Calculated properties

Crystal & Symmetry & Functional & Formation energy from the elements [eV per atom] \\
\hline
NbWO4 & Cmmm & PBEsol & -2.26 \\